Computed values

Crystal  Symmetry  System  Theory  Remark  Result
RuAl2  I4/mmm  -1.5% biaxial strain in the (100) plane  SCAN  -  atomic volume 13.3 A^3/atom
CaBiAsO6  P312  -  HSE12  -  average electron effective mass 0.45 mₑ
intermetallic ScTaNb  P3m1  -  PBEsol  -  Debye temperature from elastic wave velocities 276.5 K
intermetallic Ru5CoNi  R3m  on the lattice of Fe5CoNi  PBEsol  -  mean nearest-neighbor separation 2.363 Å; avg. NN distance at the Ru site (12 neighbors) 2.454 Å
In2Si2O7 (indium pyrosilicate)  P21/m  +1.5% uniaxial strain along [100]  PBEsol  -  elastic strain energy 1.011 meV atom⁻¹; uniaxial tensile stress (negative in compression) 1.967 GPa
potassium praseodymium sulfide KPrS2  R-3m  -1.6% biaxial strain in the (0001) plane  r2SCAN  -  net spin moment 0.50 Bohr magnetons per atom
B2 AlY  -  -  LDA  -  computed bandgap 0.00 eV
C7H5P  Pc  +1% uniaxial strain along [010], other dimensions held  LDA  doubtful: the cell may not be fully relaxed  computed bandgap 2.93 eV
L12 FePd3  -  spins alternating (110) planes  MS1  -  atomic volume 14.1 A^3/atom
zirconium tantalum tin sulfide ZrTaSnS6  Cm  -1% biaxial strain in the (001) plane  r²SCAN+D3(BJ)  -  atomic volume 21.6 A^3/atom
Cd2ScBiO6  R3  -  r2SCAN  -  formation enthalpy -1.83 eV per atom
palladium silver copper sulfide PdAgCuS4  Imma  -  PBEsol  -  atomic volume 18.1 A^3/atom
Nb2Si2CGe3  Cmm2  -  LDA  doubtful: it includes the strain energy of another functional's geometry  formation enthalpy 0.26 eV per atom
tantalum niobium telluride Ta2Nb3Te4  Cm  -  PBEsol  -  computed bandgap 0.00 eV
cesium sodium iron fluoride Cs2NaFeF6  Fm-3m  -  MACE-MPA-0 (machine-learned potential)  -  longitudinal acoustic velocity (polycrystalline average) 3.776 km s⁻¹; transverse wave speed cT in a polycrystalline solid 2.027 km s⁻¹; Debye temperature from elastic wave velocities 257.2 K
BaSbAs2  C2/m  -  r2SCAN  -  formation enthalpy -0.77 eV per atom